First-principles data

Within DD-PBE0 on HSE06 geometries, a H–Ge defect pair (H_i–Ge_Si) in elemental silicon (charge 0, spin 1/2, about C3v symmetry, nucleus: Si with 4 Si at 2.35 to 2.36 Å, 5.75 Å from the atom with the most spin, mean of 3 alike) (remark: this charge is never the stable one; probably depends on the cell's size; the isotropic part lacks core polarization) is found to have a Fermi-contact hyperfine coupling a for silicon-29 of -10.0 MHz and an A_dip(²⁹Si) (A∥ = A_iso + 2A_dip) of -0.24 MHz.